Simulation summary

orthorhombic TiNbO4(010) slab (Cmmm, #65), 6.8 Å film; WC; DOS within ~0.2 eV of EF 0.687 states/eV per atom